| crystal | symmetry | system | theory | remark | substitutional energy [eV] |
|---|---|---|---|---|---|
| PSi3Te4Y8 | R-3m | hafnium on the yttrium site (next to 3 Si and 3 Te), on 1 of 16 sublattice sites | DFT (PBEsol) | - | 1.05 |
| B2F8Sr | C2/m | silicon on the boron site, on 1 of 8 sublattice sites | DFT-LDA | doubtful: it includes the strain energy of another functional's geometry | 2.53 |
| AgAlAu2Te4 | I-42m | manganese on the gold site, on 1 of 8 sublattice sites | SevenNet-l3i5 (machine-learned potential) | - | -0.41 |
| AlInLi2Se4 | I-42m | titanium on the indium site, on 1 of 4 sublattice sites | PET-OMat-S+D3(BJ) (machine-learned potential) | - | -0.28 |
| Y2AuZn7 | C222 | In substituting for Zn (site 2 of 5), 1 in 21 | r2SCAN meta-GGA | - | -0.03 |
| Rb2TiBr6 | Fm-3m | In substituting for Ti, 1 in 4 | HSE06 hybrid DFT | doubtful: it includes the strain energy of another functional's geometry | 4.17 |
| GePdZr | Pnma | tin on the germanium site, on 1 of 8 sublattice sites | PET-OMat-S+D3(BJ) (machine-learned potential) | - | 0.88 |
| B4Ca2NiRh4 | Fmmm | gold on the rhodium site (site 1 of 2), on 1 of 12 sublattice sites | r2SCAN+rVV10 | doubtful: it includes the strain energy of another functional's geometry | 1.78 |
| P2S3SbY6 | P-1 | chlorine on the sulfur site (site 2 of 2), on 1 of 9 sublattice sites | r2SCAN meta-GGA | - | 1.26 |
| AlCo2Si2 | P-3m1 | gallium on the silicon site, on 1 of 18 sublattice sites | DFT-LDA | doubtful: it includes the strain energy of another functional's geometry | 0.65 |
| Ge5SiTa10 | F222 | tungsten on the tantalum site (4-fold site), on 1 of 20 sublattice sites | r2SCAN meta-GGA | - | 0.98 |
| AuP5Sr8 | I-4 | oxygen on the phosphorus site (site 2 of 2), on 1 of 10 sublattice sites | r2SCAN meta-GGA | - | -1.44 |
| MgZrSb2 | P-3m1 | Ag substituting for Mg, 1 in 9 | r2SCAN+SOC | - | 1.11 |
| Al2Co3Mn | P4/mmm | mercury on the aluminum site, on 1 of 8 sublattice sites | PET-OMat-S (machine-learned potential) | - | 2.99 |
| Pd3B | Pnma | Pt substituting for Pd (13-fold site), 1 in 24 | vdW-DF2 | doubtful: it includes the strain energy of another functional's geometry | -0.06 |
| C15 Cr2Nb | - | vanadium on the chromium site, on 1 of 16 sublattice sites | HSE06 hybrid DFT | - | -1.53 |
| cubic indium phosphide | F-43m | scandium on the indium site, on 1 of 16 sublattice sites | MS1 | - | -1.57 |
| B2 CoGa | - | arsenic on the gallium site, on 1 of 16 sublattice sites | r2SCAN meta-GGA | doubtful: the reference from which the result counts may be unsound | 0.35 |
| Ir2Pt | I4/mmm | Ga substituting for Pt, 1 in 9 | SevenNet-0 (machine-learned potential) | - | -1.08 |
| rhombohedral Sb2Te3 | R-3m | Se substituting for Sb, 1 in 14 | HSE06+D3(BJ) | - | 1.31 |
| IrNi3Si4 | R3 | cobalt on the nickel site, on 1 of 12 sublattice sites | MACE-MPA-0 (machine-learned potential) | - | -0.40 |
| beta-magnesium molybdate | C2/m | antimony on the molybdenum site (site 2 of 2), on 1 of 4 sublattice sites | r2SCAN meta-GGA | - | 6.12 |
| As4Ca2CoNi3 | C222 | iron on the nickel site (4-fold site), on 1 of 9 sublattice sites | DFT (PBEsol) | - | 0.36 |
| AlAs2Ga4P3 | R3m | indium on the gallium site (site 1 of 4), on 1 of 16 sublattice sites | vdW-DF-cx | doubtful: it includes the strain energy of another functional's geometry | 0.60 |